PBEsol predicts that Mo₂Fe₂NiSi₄ in P3m1 has a mean density of states in a window of roughly ±0.2 eV centred on EF of 0.822 states/eV per atom.

optB88-vdW predicts that HfCoGa₅ in P4/mmm (-0.5% (001) biaxial strain) has a mean density of states in a window of roughly ±0.2 eV centred on EF of 0.384 states/eV per atom, an E_strain of 0.537 meV per atom and a mean in-plane stress σ∥ (positive = tensile) of -1.033 GPa.

PBE gives CdSiSe₂ in P-6m2 a mean density of states in a window of roughly ±0.2 eV centred on EF of 0.253 states/eV per atom.

PBEsol gives HfVO4 in P4/mmm (at 6 GPa) a mean density of states in a window of roughly ±0.2 eV centred on EF of 0.344 states/eV per atom, an electron spin polarization in an energy window around EF of 100 % and a highest spin magnetic moment among all atomic sites of 1.070 μB.